ordered Hg0.6Zn0.4Se [Imm2, no. 44] was studied in PET-MAD-S 1.6 (machine-learned potential), where its cell volume per atom equals 26.7 Å^3/atom.

Within r²SCAN, AlCdN3Si [P21, no. 4] (-3% biaxial strain in the (100) plane) is found to have a cell volume per atom of 10.9 Å^3/atom.

Rb2Pt [Fm-3m] was studied in LAK (remark: doubtful), where its hole effective mass (harmonic mean over directions) equals 7.448 m_0.

ordered Cd0.6Hg0.4S [I-4m2, no. 119] was studied in PET-OMAD-S (machine-learned potential), where its cell volume per atom equals 25.0 Å^3/atom.

SbSc4Te4 [C2/m, no. 12] (-3% uniaxial strain along [001], other dimensions held) was studied in PBEsol (remark: without LO-TO splitting), where its maximum zone-center phonon frequency (no LO-TO splitting) equals 244 cm^-1.

Within r²SCAN, In2N4ScY [Pmm2, no. 25] (-3% uniaxial strain along [001]) is found to have a longest N–neighbour distance in the first coordination sphere of 2.391 Å and a strain averaged over the two transverse directions of 0.724 %.

Within r²SCAN, Br4Cs2I2Th [C2/m, no. 12] is found to have a cell volume per atom of 43.2 Å^3/atom.

PdAu2AgIn [P3m1] was studied in r²SCAN (remark: without LO-TO splitting), where its maximum zone-center phonon frequency (no LO-TO splitting) equals 167 cm^-1.